Computed values

formula & symmetry & functional & result \\
\hline
B2 RuHf & Pm-3m & rev-vdW-DF2 & DOS near E_F (about ±0.2 eV) 0.231 states/eV per atom; average band velocity magnitude at E_F 7.042 10⁵ m/s; VRH shear modulus G 101.8 GPa; Young's modulus E in the Hill approximation 261.9 GPa; c11 392.0 GPa; c12 110.1 GPa \\
ScAg2Cd & Fm-3m & revTPSS & DOS near E_F (about ±0.2 eV) 0.617 states/eV per atom; average band velocity magnitude at E_F 5.273 10⁵ m/s \\